PBEsol on HSE06 bands with spin–orbit coupling predicts that wurtzite gallium mononitride [P6₃mc, no. 186] has a basal-plane μ_p at 300 K of 65.01 cm² V⁻¹ s⁻¹, a hole mobility parallel to c at T = 300 K of 49.65 cm² V⁻¹ s⁻¹, an average hole mobility in the strained plane at 300 K of 65.01 cm² V⁻¹ s⁻¹ and a mobility of holes along the normal to the strained plane at T = 300 K of 49.65 cm² V⁻¹ s⁻¹. In the lab, GaN (P63mc) shows a hole mobility of 10 cm²/(V s) and a hole mobility of 30 cm²/(V s) (wurtzite, highest value).

PBEsol on HSE06 bands with spin–orbit coupling predicts that T2-MgAl2C2 [P-3m1] has a basal-plane μ_p at 300 K of 21.26 cm² V⁻¹ s⁻¹, a hole mobility parallel to c at T = 300 K of 123.0 cm² V⁻¹ s⁻¹, a hole mobility along the stress direction at 300 K of 21.26 cm² V⁻¹ s⁻¹ and a μ_p (⊥ stress, avg., 300 K) of 72.15 cm² V⁻¹ s⁻¹.

PBEsol on HSE06 bands with spin–orbit coupling gives ordered Mg₀.₅Zn₀.₅Te [P4̄m2, no. 115] a basal-plane μ_p at 300 K of 67.53 cm² V⁻¹ s⁻¹, a hole mobility parallel to c at T = 300 K of 59.93 cm² V⁻¹ s⁻¹, an average hole mobility in the strained plane at 300 K of 67.53 cm² V⁻¹ s⁻¹ and a mobility of holes along the normal to the strained plane at T = 300 K of 59.93 cm² V⁻¹ s⁻¹.

PBEsol on HSE06 bands with spin–orbit coupling gives Al2 B1 In1 N4 [P4̄2m, no. 111] a basal-plane μ_p at 300 K of 118.2 cm² V⁻¹ s⁻¹, a hole mobility parallel to c at T = 300 K of 348.6 cm² V⁻¹ s⁻¹, a hole mobility along the stress direction at 300 K of 348.6 cm² V⁻¹ s⁻¹ and a μ_p (⊥ stress, avg., 300 K) of 118.2 cm² V⁻¹ s⁻¹.

PBEsol on HSE06 bands with spin–orbit coupling gives N2 S1 Zr2 [P3̄m1, no. 164] a basal-plane μ_p at 300 K of 195.3 cm² V⁻¹ s⁻¹, a hole mobility parallel to c at T = 300 K of 233.1 cm² V⁻¹ s⁻¹, an average hole mobility in the strained plane at 300 K of 195.3 cm² V⁻¹ s⁻¹ and a mobility of holes along the normal to the strained plane at T = 300 K of 233.1 cm² V⁻¹ s⁻¹.

PBEsol on HSE06 bands with spin–orbit coupling predicts that wurtzite AlN [P63mc] has a basal-plane μ_p at 300 K of 26.52 cm² V⁻¹ s⁻¹, a hole mobility parallel to c at T = 300 K of 153.4 cm² V⁻¹ s⁻¹, a hole mobility along the stress direction at 300 K of 26.52 cm² V⁻¹ s⁻¹ and a μ_p (⊥ stress, avg., 300 K) of 89.94 cm² V⁻¹ s⁻¹. Measurements on it find a hole mobility of 14 cm²/(V s) (wurtzite, highest value) and a hole mobility of 14 cm²/(V s) (wurtzite, 300 K, intrinsic).

PBEsol on HSE06 bands with spin–orbit coupling predicts that ordered In₀.₅Al₀.₅N [R3m, no. 160] has a basal-plane μ_p at 300 K of 66.67 cm² V⁻¹ s⁻¹, a hole mobility parallel to c at T = 300 K of 12.97 cm² V⁻¹ s⁻¹, an average hole mobility in the strained plane at 300 K of 66.67 cm² V⁻¹ s⁻¹ and a mobility of holes along the normal to the strained plane at T = 300 K of 12.97 cm² V⁻¹ s⁻¹.

PBEsol on HSE06 bands with spin–orbit coupling predicts that AlBN2 [R3m] has a basal-plane μ_p at 300 K of 52.08 cm² V⁻¹ s⁻¹, a hole mobility parallel to c at T = 300 K of 11.19 cm² V⁻¹ s⁻¹, an average hole mobility in the strained plane at 300 K of 52.08 cm² V⁻¹ s⁻¹ and a mobility of holes along the normal to the strained plane at T = 300 K of 11.19 cm² V⁻¹ s⁻¹.

PBEsol on HSE06 bands with spin–orbit coupling gives YScGaN3 [P3m1] a basal-plane μ_p at 300 K of 64.78 cm² V⁻¹ s⁻¹, a hole mobility parallel to c at T = 300 K of 319.3 cm² V⁻¹ s⁻¹, an average hole mobility in the strained plane at 300 K of 64.78 cm² V⁻¹ s⁻¹ and a mobility of holes along the normal to the strained plane at T = 300 K of 319.3 cm² V⁻¹ s⁻¹.

PBEsol on HSE06 bands with spin–orbit coupling predicts that hexagonal indium mononitride has a basal-plane μ_p at 300 K of 57.12 cm² V⁻¹ s⁻¹, a hole mobility parallel to c at T = 300 K of 41.62 cm² V⁻¹ s⁻¹, an average hole mobility in the strained plane at 300 K of 57.12 cm² V⁻¹ s⁻¹ and a mobility of holes along the normal to the strained plane at T = 300 K of 41.62 cm² V⁻¹ s⁻¹. In the lab, it shows a hole mobility of 30 cm²/(V s) (wurtzite, 300 K).